First-principles data

rVV10 predicts that an isolated sheet of YSiTe$_3$ (P$\bar{3}$1m, #162) (1-layer) has a harmonic mean of the directional hole effective masses of 0.240 m_0.
rVV10 predicts that TiP2O6F2 (P-3m1) (remark: doubtful) has a harmonic mean of the directional hole effective masses of 1.970 m_0.
LDA gives CaBiO$_2$I (Cmcm, #63) a harmonic mean of the directional hole effective masses of 0.775 m_0.
r²SCAN predicts that Cd$_3$Hg$_2$Se$_2$Te$_3$ (Cm, #8) has a harmonic mean of the directional hole effective masses of 0.158 m_0.